Computed values

Pb5ZrTi4O15 in Cmm2; HSE06; calculated band gap with spin-orbit coupling 3.17 eV
MgO24Pb7Ti8 in Pm-3m, No. 221; HSE06; calculated band gap with spin-orbit coupling 2.67 eV; density 7.80 g/cm³; energy above competing phases 102 meV/atom
AlO48Rh7Sr16Ta8 in I4/m, No. 87; r2SCANh; calculated band gap with spin-orbit coupling 2.57 eV; density 7.34 g/cm³; energy above competing phases 2 meV/atom
Pb8Zr4Ti3SnO24 in I4mm; r2SCANh; calculated band gap with spin-orbit coupling 3.16 eV; density 8.13 g/cm³; energy above competing phases 41 meV/atom